{"formula": "BN", "sg": "F-43m", "case": "Co on B's site, charge +1, spin 1/2, about Cs symmetry, nucleus: B with 4 N at 1.55 to 1.56 Å, 2.64 Å from the atom with the most spin, mean of 2 alike", "xc": "HSE06", "¹¹B quadrupolar coupling constant C_Q [MHz]": 0.42, "quadrupole asymmetry parameter": 0.44, "Voronoi spin population of the atom [electrons]": 0.006, "s-orbital spin population in the atom's PAW sphere [electrons]": 0.001, "site-projected net spin of p character (PAW sphere) [electrons]": 0.004}
{"formula": "MgO", "sg": "Fm-3m", "case": "B on Mg's site next to F on O's site, charge -1, spin 1/2, about Cs symmetry, nucleus: B with 1 O at 1.41 Å and 3 Mg at 2.25 to 2.50 Å, part of the defect and with the most spin", "xc": "r²SCAN on HSE06 geometries", "¹¹B quadrupolar coupling constant C_Q [MHz]": 4.09, "Voronoi spin population of the atom [electrons]": 0.645}
{"formula": "alpha-quartz silicon dioxide", "case": "S-B pair (SO–BSi), charge 0, spin 1/2, about C1 symmetry, nucleus: B with 3 O at 1.37 Å, part of the defect, 2.52 Å from the atom with the most spin", "xc": "HSE06", "¹¹B quadrupolar coupling constant C_Q [MHz]": 3.26, "quadrupole asymmetry parameter": 0.10, "Voronoi spin population of the atom [electrons]": -0.003, "site-projected net spin of p character (PAW sphere) [electrons]": -0.002}